First-principles data

| Formula | System | Method | Rh-O distance (new bond in the first product) [Å] | Rh-O Mayer bond order (new bond in the first product) | Hirshfeld charge on the Rh in the first product [e] | H-C distance (new bond in the second product) [Å] | H-C Mayer bond order (new bond in the second product) |
|---|---|---|---|---|---|---|---|
| protolysis of Rh(MeCp)(C6H8) with HCOOH in the gas phase, yielding Rh(HCOO)(C6H8) + MeCpH | MeCpH: 1-methylcyclopentadiene, chd: 1,3-cyclohexadiene | ωB97X-D3(BJ) | 2.15 | 0.77 | 0.35 | 1.11 | 0.92 |